{"formula": "TiNi5", "sg": "Cmmm", "case": "-2% uniaxial strain along [001]", "xc": "r2SCAN+rVV10", "mean atomic volume [A^3/atom]": 10.9}
{"formula": "Mo7Ir intermetallic", "sg": "Pm-3, no. 200", "xc": "LAK", "theoretical band-gap energy [eV]": 0.00}
{"formula": "PbSi4GeC4", "sg": "Cm, no. 8", "xc": "DFT-HSE06", "theoretical band-gap energy [eV]": 0.00}
{"formula": "SrSc2HfO6", "sg": "R3", "xc": "MACE-MPA-0 (machine-learned potential)", "VRH shear modulus G [GPa]": 65.34, "modulus of elasticity (Hill average) [GPa]": 168.9, "elastic tensor component C11 [GPa]": 255.3, "elastic tensor component C12 [GPa]": 115.5, "elastic tensor component C13 [GPa]": 76.83, "elastic tensor component C33 [GPa]": 193.4}
{"formula": "zirconium titanium bismuth arsenide Zr3TiBi2As2", "sg": "P3m1, no. 156", "case": "same cell size and shape as Zr3TiBi2P2", "xc": "DFT-PBEsol", "density of states within about 0.2 eV of the Fermi energy [states/eV per atom]": 0.270}
{"formula": "Hf2MoCu intermetallic", "sg": "P4/mmm, no. 123", "xc": "DFT-PBEsol", "formation energy [eV/atom]": -0.13}
{"formula": "AuIn2", "sg": "Fm-3m", "case": "+1.6% uniaxial strain along [111], other dimensions held", "xc": "DFT-r2SCAN", "lowest zone-centre optic mode frequency (negative when imaginary) [1/cm]": 110.2}
{"formula": "cadmium palladium platinum hydride Cd2PdPtH8", "sg": "C2/m, no. 12", "xc": "HSE12+SOC", "theoretical band-gap energy [eV]": 0.00}